Calculations on one Ne atom in TiSi2O6 in non-crystalline form (at one cell's bottleneck, in a ring of 3 Ti, 3 Si and 6 O atoms, centred 2.17 Å from the nearest atom of the undisturbed glass, closest contact Ne to O 2.45 Å) with r2SCAN+rVV10 (remark: a learned potential made the glass) yield a length of the diffusive jump over the energy barrier of 6.2 Å, a largest shift in position of a glass atom from before to after the hop of 0.0 Å, an activation energy for that single hop out of the shallower well (coarser computational settings) of 0.58 eV and a single-hop migration barrier from the deeper site (coarser settings) of 0.58 eV.